| crystal | case | method | remark | core-level C 1s binding energy (from the vacuum level of the adsorbate-free surface, calibrated to one measured line) [eV] |
|---|---|---|---|---|
| (101) surface of α-cristobalite SiO₂ with a single-silanol density of 4.9 nm⁻² | C atom (in C4H8O; bonded to 3 H and C) of reacted butanal (turned into C4H9O2 (with OH from the slab, on Si)), θ = 0.61 nm⁻² | PBEsol ΔSCF on r2SCAN+rVV10 geometries | its lab check passed, but had no case like this; other products may be lower | 290.12 |